When a (11-20)-oriented InBSb2 surface (P3m1, No. 156) (4.0 Å thin film) is calculated with r2SCAN+D3(BJ), the ionization potential (IP) is 5.12 eV. We ran N12 on Au6AgSn8 (R-3, No. 148) and found that its mean density of states in a window of roughly ±0.4 eV centred on EF is 0.406 states/eV per atom. When a (10-10)-oriented Sc3Pt4In surface (R-3m, No. 166) (6.6 Å thin film) is calculated with r2SCAN, the mean nearest-neighbour distance is 2.682 angstrom, the distance between the top and bottom atomic planes of the slab is 5.346 angstrom and the shortest interatomic contact is 2.557 angstrom. When Rb2Pt4SeS5 (Cm, No. 8) is calculated with r2SCAN, the V/N is 24.9 Å³/atom. When Hg2Zn2STe3 (Cm) is calculated with SevenNet-l3i5 (machine-learned potential), the incompressibility is 39 GPa. We ran MS-PBEl on As substituting for Mg in Mg2SiO4 (I41/amd) (1 in 8) and found that its total spin moment ms of the cell is 1 μ_B and its largest on-site spin moment is 0.322 μ_B. We ran PET-OMat-S (machine-learned potential) on Li3ZnSc8Ni4 (I4/mmm, No. 139) and found that its formation energy per atom is -0.26 eV/atom. We ran vdW-DF2 on Li_i[0] in Li2HgHF6 (C2/m, No. 12) (periodic cell with 30 atoms) and found that its mean density of states in a window of roughly ±0.4 eV centred on EF is 0.207 states/eV per atom.